Computed values

At the r²SCAN level, weberite-type La3TaO7 (space group Cmcm) (-2% uniaxial strain along [010]) shows a longest distance from Ta to its first shell of neighbours of 2.005 Å and a mean transverse strain of 0.383 %.

According to r²SCAN, orthorhombic TaPt (space group #51) ([001] axis strained uniaxially by -1%) has a longest distance from Ta to its first shell of neighbours of 2.951 Å and a mean transverse strain of 0.284 %.

At the r²SCAN level, In2TaNbO8 (space group P2) (+0.75% biaxial strain in the (010) plane) shows a longest distance from Ta to its first shell of neighbours of 2.129 Å and a strain normal to the (010) plane of -0.772 %.

According to HSE06, wolframite-type GaTaO4 (space group #13) (+2.4% biaxial strain parallel to (001)) has a longest distance from Ta to its first shell of neighbours of 2.152 Å and a strain normal to the (001) plane of -1.885 %.